DFT results

crystal	case	functional	remark	result
freestanding Hf₀.₅Zr₀.₅O₂ membrane with (101) faces and 3 cation layers, derived from the tetragonal P42/nmc polymorph	indexed with a = 3.6 Å, b = 3.6 Å, c = 5.2 Å, Hf and Zr on alternating planes, each surface with 4 × (2 F in place of one O) per 45 Å²	one-shot HSE06 on r2SCAN+rVV10 orbitals and geometries	this method missed its lab check; it may have no barrier to the lower form; only metastable; the k-mesh can miss a band edge	ionisation potential from the bulk valence band maximum at the higher-vacuum-level face 11.17 eV; ionization energy from the bulk VBM at the surface with the lower vacuum level 11.11 eV
substrate-free ZrO₂ film 6 cation layers thick, cut parallel to the (111) plane of the monoclinic P21/c crystal	clean film with 2 Al on the Zr sublattice and 1 O vacancy per cell (A = 49 Å²), Al in the second-outermost cation layer	r2SCAN+rVV10	not checked against measurements; the k-mesh can miss a band edge	IE (dopant-side face) 6.95 eV; VBM depth below the far-side vacuum level 7.12 eV; depth of the conduction band minimum below the vacuum level of the face near the dopants 2.79 eV; electron affinity (EA) at the face farther from the dopants 2.96 eV; calculated band-gap energy (counting any surface states) 4.16 eV
substrate-free HfO₂ film 8 cation layers thick, cut parallel to the (1̄01) plane of the monoclinic P21/c crystal	with 3 adsorbed HCl per face in a 35 Å² surface unit cell	r2SCAN+rVV10	the same calculation in HSE06 missed its lab check; some molecules are loosely bound and turn easily; sensitive to the arrangement of H; the k-mesh can miss a band edge	ionisation energy from the bulk band edge (mean of both faces) 8.79 eV
a free-standing (11-20) film of 8 cation layers cut from hexagonal (P-3m1) La2O3	indexed on a 3.9 × 3.9 × 6.1 Å cell, with 4 H2O taken up on each face per 41 Å² cell	r2SCAN+rVV10	not checked against measurements; some molecules are loosely bound and turn easily; sensitive to the arrangement of H; the k-mesh can miss a band edge	IP (surface with the higher vacuum level) 5.62 eV; ionization energy of the surface with the lower vacuum level 5.44 eV; electron affinity (EA) at the higher-vacuum-level face 1.36 eV; depth of the conduction band minimum below the lower of the two surface vacuum levels 1.18 eV; calculated band-gap energy (counting any surface states) 4.26 eV
a free-standing (-111) film of 3 cation layers cut from monoclinic (P21/c) ZrO2	with 4 H2O taken up on each face per 44 Å² cell	one-shot HSE06 on r2SCAN+rVV10 orbitals and geometries	not checked against measurements; some molecules are loosely bound and turn easily; sensitive to the arrangement of H; the k-mesh can miss a band edge	IP (surface with the higher vacuum level) 6.40 eV; electron affinity (EA) at the higher-vacuum-level face 0.85 eV
polar o-phase (Pca21) HfO₂ (010) film with 6 layers of metal ions and vacuum on both sides	polar axis c, 2×1 cell, bare, doped with 2 La for Hf and 1 O vacancy per 53 Å² cell, dopants in the second cation layer at the face with the higher vacuum level before doping	one-shot HSE06 on r2SCAN+rVV10 orbitals and geometries	not checked against measurements; the k-mesh can miss a band edge	IP (face with the higher vacuum level prior to doping) 8.49 eV; surface ionization energy, face with the lower undoped-film vacuum level 8.92 eV; EA on the side with the higher vacuum level before dopant incorporation 2.90 eV; electron affinity at the face with the lower vacuum level before doping 3.34 eV; calculated band-gap energy (counting any surface states) 5.58 eV